HISS gives trigonal lithium hexafluoroplumbate (Li2PbF6) in P-31m, No. 162 a calculated band gap of 6.31 eV. PET-OMat-S (machine-learned potential) predicts that monoclinic Au2Ag7 in C2/m, No. 12 has a compression modulus of 97 GPa. PBEsol predicts that a neutral silicon antisite on the cobalt site in tetragonal CoSrSi in P4/nmm, No. 129 (24-atom cell, from the pure elements) has a formation energy E_f of 0.97 eV. LDA gives monoclinic Rb2H2Te in C2/c, No. 15 (remark: doubtful) a mh* (harmonic average over directions) of 2.927 m_0. TASK predicts that vanadium at the chromium position in monoclinic Ag2Cr2SbS6 in C2/m, No. 12 (1 in 6) (remark: doubtful: the moment doesn't fit the electron count, so bands are partly filled on this k-mesh) has a net spin magnetic moment per cell of 15.34 Bohr magnetons and a highest spin moment of any atom of 3.255 Bohr magnetons. PBEsol predicts that monoclinic Cu8Au7V in C2/m, No. 12 (far pair) has a mean density of states in a window of roughly ±0.4 eV centred on EF of 0.453 states/eV per atom, a spin polarization near EF of 15.99 %, a net spin magnetic moment per cell of 3.888 Bohr magnetons and a highest spin moment of any atom of 1.704 Bohr magnetons. PBEsol gives Co substituting for Ni (site 5 of 5) in MnFeNi6 in P4/mmm (8.33% Co) an a-axis length of 3.488 Å, a c-axis length of 14.08 Å, a mean distance between the dopant and its 12 nearest neighbours of 2.467 Å and a per-atom volume change ΔV/V0 of -0.143 %. N12-SX gives Fe substituting for Ga in hexagonal YGaO3 in P63cm (1 in 6) (remark: doubtful) a calculated widest DOS gap near the Fermi level EF of 2.685 eV. PBEsol predicts that triclinic Al3InSb3As in P1, No. 1 has an E_f of -0.15 eV/atom. PBEsol predicts that Ti4Co3Pt in C2/m has an a-axis length of 7.259 Å, a b-axis length of 4.302 Å, a c-axis length of 7.084 Å, a ρ of 8.762 g/cm^3, an average nearest-neighbor distance of 2.495 Å and a Pt–neighbour distance averaged over the 14 closest atoms of 2.780 Å. r2SCAN+D3(BJ) predicts that a neutral In vacancy (site 3 of 3) in Sc5In3N8 in Pmmm (32-atom cell, from the pure elements) has a formation energy E_f of 5.23 eV. LDA gives Ca substituting for Y in Y2ScIn3Se6 in C2/m (1 in 6) (remark: doubtful: it includes the strain energy of another functional's geometry) an energy of substitution of 0.49 eV. HSE12s gives a freestanding sheet of triclinic NbSe2Cl2 in P-1, No. 2 (2 layers) an IP of 5.92 eV. PBEsol gives a neutral In interstitial in RbNiInCl6 in P312 (27-atom cell) a net spin magnetic moment per cell of 5 Bohr magnetons and a highest spin moment of any atom of 1.302 Bohr magnetons. HSE06 predicts that CaRuFeP2 in I-4m2 has a mean density of states in a window of roughly ±0.4 eV centred on EF of 0.268 states/eV per atom. r2SCAN+rVV10 predicts that monoclinic Al10Co4TiTa in C2/m, No. 12 has an E_f of -0.12 eV/atom. MACE-MPA-0+D3(BJ) (machine-learned potential) gives Hg substituting for In (site 2 of 2) in Rb4In2S5 in P-1 (1 in 8) an energy of substitution of 1.48 eV. PBEsol predicts that rhombohedral Sc2MgO (11-20) in R3m, No. 160 (8.0 Å film) has a calculated band gap of 0.00 eV. r2SCAN gives a neutral interstitial hydrogen atom in orthorhombic RuW5Ta6 in Immm, No. 71 (24-atom cell) a mean density of states in a window of roughly ±0.4 eV centred on EF of 0.481 states/eV per atom. HSE12 gives orthorhombic AuVNb in Cmmm, No. 65 a V/N of 16.0 Å^3/atom. HSE06 predicts that a neutral I vacancy (1-fold site) in MnI4 in P-1 (30-atom cell) (remark: doubtful: the k-mesh, or the interpolation on it, may be too coarse) has a calculated widest DOS gap near the Fermi level EF of 0.300 eV. MS1 predicts that monoclinic Pb2CaBr6 in C2/m, No. 12 has a calculated band gap of 3.62 eV. HSE06 predicts that AuIn2Sn2Sb in R-3m (remark: doubtful: it includes the strain energy of another functional's geometry) has an E_f of 0.01 eV/atom. PBEsol gives a neutral interstitial hydrogen atom in monoclinic Al4NAs3 in C2, No. 5 (48-atom cell) a maximum atomic displacement in the host lattice of 0.826 Å. r2SCAN gives orthorhombic InZrSb2 (010) in Amm2, No. 38 (5.9 Å film) (remark: doubtful) a mean density of states in a window of roughly ±0.2 eV centred on EF of 0.554 states/eV per atom. r2SCAN gives the (11-20) surface plane of hexagonal magnesium cyanamide (MgCN2) in P6_3/mmc, No. 194 (8.1 Å film) a calculated band gap of 3.64 eV. HISS+SOC gives a freestanding sheet of monoclinic ordered MoS0.5Te1.5 in C2/m, No. 12 (4 layers) a calculated direct band gap of 1.308 eV. r2SCAN+SOC gives lithium at the magnesium position (site 1 of 2) in tetragonal AgPt12Mg3 in P4/mmm, No. 123 (1 in 6) a mean density of states in a window of roughly ±0.4 eV centred on EF of 0.751 states/eV per atom. rVV10 gives trigonal MnSeTe in P3m1, No. 156 an a-axis length of 3.755 Å, a c-axis length of 5.892 Å, a ρ of 6.036 g/cm^3, an average nearest-neighbor distance of 2.592 Å and an average interlayer spacing of 5.892 Å. HSE06 predicts that monoclinic Cd7MgSe3Te5 in Cm, No. 8 has a calculated widest DOS gap near the Fermi level EF of 1.520 eV and a calculated occupied-unoccupied gap of 1.520 eV. HISS predicts that hexagonal CdCaPH (11-20) in P6_3mc, No. 186 (10.5 Å film) has a calculated band gap of 2.37 eV. PBEsol gives the (10-10) surface plane of rhombohedral scandium(III) sulfide (Sc2S3) in R-3c, No. 167 (7.4 Å film) an IP of 6.32 eV.